Computed values

- (010)-oriented ThSr2O4 surface [Pbam]: DFT (r2SCAN) adsorption energy of the undissociated H2 molecule with the r²SCAN meta-GGA -0.13 eV
- Hg3CdSn4B8O24 [R-3]: r²SCAN+rVV10 ΔEf -2.04 eV atom⁻¹
- Pt5Ni8Co2 [C2/m]: DFT (r2SCAN) magnetic moment 0.80 μ_B/atom
- Ga5V4O16(PO4)·H2O [P1]: DD-RSH-CAM with spin-orbit coupling calculated band gap 8.07 eV
- Be2CdS3 [Cmc2_1]: hybrid DFT (HSE06) average volume per atom 17.2 Å³ per atom
- V5Te6 [C2/m]: r²SCAN+rVV10 (remark: the magnetic order is undecided) largest local moment 2.49 μB, Js 0.00 T
- Na3SbO [Cmc2_1]: r²SCAN+rVV10, harmonic lowest Γ-point optical phonon frequency (r2SCAN, negative if imaginary) -14 cm⁻¹, r2SCAN maximum zone-center phonon frequency without the nonanalytic correction 661 cm⁻¹, ω_min at cell-doubling q-points (r2SCAN, negative if imaginary) -15 cm⁻¹, highest lattice vibrational frequency from the r2SCAN meta-GGA 670 cm⁻¹
- FeRuGe3 [P-4c2], (112) surface: PET-MAD E_ads(H2, molecular) (MLIP energies and geometries) -0.89 eV
- (110)-oriented Sr2GeN2 surface [P4_2/mbc]: DFT (r2SCAN) surface formation energy 0.67 J/m^2
- Ru3As2P [Pnma]: DFT-PBEsol magnetic moment 0.00 μ_B/atom
- WMoO6 [P3]: r²SCAN+U G-modulus 41 GPa, elastic modulus 111 GPa
- VIr2N [R3m]: DFT (r2SCAN) density ρ 16.25 g cm⁻³, decomposition energy ΔEd (compound minus competing phases) 69 meV per atom, cohesion energy 6.54 eV atom⁻¹, D(EF) 0.58 per eV per atom
- (100)-oriented orthorhombic indium tungstate surface: DFT (r2SCAN) adsorption energy of the undissociated H2 molecule with the r²SCAN meta-GGA -0.17 eV
- HfPbBa2O6 [Fm-3m]: hybrid DFT (HSE06) calculated Eg (direct) 3.90 eV, calculated SOC-corrected band gap 3.82 eV
- YCaSrKTe4 [P2/m]: r²SCAN+rVV10 ΔEf -1.81 eV atom⁻¹
- (01-15)-oriented BiSn2Ba surface [R-3m]: r²SCAN+rVV10 (remark: perhaps lowered by a distortion) surface formation energy 0.57 J/m^2
- corundum-type gallium(III) oxide, gap: G0W0: the Bethe-Salpeter equation (on r²SCAN's bands, from G0W0's gap) calculated excitation energy of the lowest bright exciton (using the G0W0 quasiparticle gap) 5.25 eV
- Pd4Mg3Sb [Im-3m]: OFR2 density ρ 8.04 g cm⁻³, D(EF) 0.37 per eV per atom
- Sc2TeS2 [Fddd]: DFT (r2SCAN) G-modulus 33 GPa, elastic modulus 83 GPa
- IrW [P4/mmm]: DFT (r2SCAN) G-modulus 211 GPa, elastic modulus 529 GPa
- (201)-oriented Ni2CoTa surface [Pmmn]: DFT (r2SCAN) work function 4.61 eV
- Fe5LiAs4 [C2/m]: DFT (r2SCAN) largest local moment 2.81 μB, Js 0.00 T, absolute DOS spin polarization at EF 0.00 %, ferromagnetic stabilization energy relative to the lowest competing magnetic order -7.4 meV per magnetic atom
- Yb6Cu23 [Fm-3m], interstitial H: DFT (r2SCAN) binding energy for single-H insertion 1.10 eV, volume occupied by a single inserted H atom -3.0 Å3, Δμ_tot of the cell upon incorporation of a single H atom 0.00 μB
- V17S32 [C2/m]: DFT (r2SCAN) average volume per atom 18.1 Å³ per atom
- LiBSe2 [I-42d]: r²SCAN+rVV10 G-modulus 31 GPa, elastic modulus 80 GPa
- SnSr2 [Fm-3m]: DFT (r2SCAN) calculated Eg (direct) 0.71 eV
- SnCs6O [C2/m]: DFT (r2SCAN) average volume per atom 61.8 Å³ per atom
- (11-23)-oriented AlBe4CuO6 surface [P6_3/mmc]: DFT-PBEsol (remark: may be polar) surface formation energy 1.92 J/m^2
- (001)-oriented calcium nickel nitride surface [P4_2/mmc], alternative slab cut, spin polarization off: DFT (r2SCAN) surface formation energy 1.79 J/m^2
- CoMnO4 [Pmc21]: r²SCAN+U+rVV10 ΔEf -1.28 eV atom⁻¹
- La4Ga3Si3ClF [R3m]: r²SCAN+rVV10 ΔEf -1.42 eV atom⁻¹
- KAcONH [R3m]: DFT (r2SCAN) ΔEf -1.53 eV atom⁻¹